| Crystal | Symmetry | Case | lab value | Functional | Remark | Result |
|---|---|---|---|---|---|---|
| SrBiSe2F | - | ultrathin sheet | - | LAK | - | hole mass (harmonic mean over directions) 0.127 m_e |
| PtCoNi2Si4 | Pm | uniaxial [010] strain of -1.6% | - | GFN1-xTB (tight binding) | doubtful: it relaxed to a cell whose proportions differ from the given one's by over 8% | volume 13.9 Å³/atom |
| hcp Fe | P63/mmc | - | - | PBEsol | - | density of states within about 0.2 eV of the Fermi level 1.203 states/eV per atom; mean Fermi velocity 3.755 10⁵ m/s |
| BaSnTi2O6 | P4/mmm | - | - | PBEsol | - | volume 12.2 Å³/atom |
| WSi2 | P6/mmm | - | WSi2 (I4/mmm): density = 9.86 g/cm³ | PBEsol | - | density 9.622 g/cm³; mean distance to the nearest neighbour 2.517 Å; lattice constant a 4.311 Å; lattice constant c 2.574 Å; shortest distance from W to another atom 2.574 Å |
| La2ScTiO6 | Fm-3m | - | - | PBE | - | density of states within about 0.2 eV of the Fermi level 0.346 states/eV per atom |
| RbBSe3 | P21/c | biaxial ε∥ = -0.8%, (100) plane | - | r²SCAN+D3(BJ) | - | calculated band gap 1.88 eV |
| MoCr2Ge6 | C222 | - | - | SevenNet-l3i5 (machine-learned potential) | - | energy of formation -0.01 eV/atom |
| Zr5Al2C3 | R-3m | - | - | optB88-vdW | doubtful: it includes the strain energy of another functional's geometry | energy of formation -0.82 eV/atom |
| Al3P2As | Imm2 | - | - | MACE-MPA-0 (machine-learned potential) | without LO-TO splitting | top optical phonon 412 cm-1 |
| Y3Sc4N7 | Cm | biaxial ε∥ = -1%, (001) plane | - | r2SCAN | - | lattice constant a 14.31 Å; lattice constant b 3.278 Å; lattice constant c 8.147 Å; density 5.097 g/cm³; mean distance to the nearest neighbour 2.263 Å; shortest distance from Y to its first shell of neighbours 2.279 Å |
| Si6CGe5 | P3m1 | biaxial ε∥ = -0.8%, (0001) plane | - | PET-OMat-S (machine-learned potential) | - | energy relative to the unstrained cell 1.436 meV/atom; mean in-plane stress, positive in tension -1.437 GPa |
| Ni2AgSn | Fm-3m | +1.6% biaxial strain in the (111) plane | - | PET-OMat-S (machine-learned potential) | - | volume 15.0 Å³/atom |
| MoTaS2Se2 | P-6m2 | - | - | SevenNet-0 (machine-learned potential) | doubtful: it includes the strain energy of another functional's geometry | energy of formation -0.89 eV/atom |
| ordered Mg0.5Zn0.5O | Cm | uniaxial [100] strain of +1.5% | - | LDA | - | volume 11.7 Å³/atom |
| TaSnS4 | - | ultrathin sheet, ε_biax = +2.4% in plane | - | r2SCAN | - | density of states within about 0.2 eV of the Fermi level 0.381 states/eV per atom |
| ZrMoCoSi2 | I-4m2 | biaxial ε∥ = +0.5%, (001) plane | - | MACE-MPA-0 (machine-learned potential) | - | volume 15.3 Å³/atom |
| HfTaS2Se2 | Pm | +3% biaxial strain in the (100) plane, other dimensions held | - | PBE+D3(BJ) | - | density of states within about 0.2 eV of the Fermi level 0.403 states/eV per atom; energy relative to the unstrained cell 19.39 meV/atom; mean in-plane stress, positive in tension 4.661 GPa |
| cubic ScN | - | lattice parameters set to HfN values | - | LDA (VWN) | - | density of states within about 0.2 eV of the Fermi level 0.029 states/eV per atom |
| CoNiGeSi | P4mm | - | - | LDA | doubtful | density of states within about 0.2 eV of the Fermi level 0.484 states/eV per atom |
| HfZrSi2O8 | I-4m2 | - | - | AM05 | - | calculated band gap 4.64 eV |
| ZrAl2 | P6/mmm | - | - | PBE | - | density of states within about 0.2 eV of the Fermi level 0.404 states/eV per atom; mean Fermi velocity 6.195 10⁵ m/s; Drude plasma energy (mean over directions) 4.860 eV; Drude plasma energy (in the basal plane) 3.710 eV; Drude plasma energy (along c) 6.582 eV; resistivity times mean free path, ρλ (mean over directions) 13.50 10⁻¹⁶ Ω m² |
| Ge3Si2 | R3m | -2.4% biaxial strain in the (0001) plane | - | Tersoff (force field) | - | volume 20.8 Å³/atom |
| HfWSi4 | Amm2 | - | - | PBE+rVV10L | doubtful: it includes the strain energy of another functional's geometry | energy of formation -0.24 eV/atom |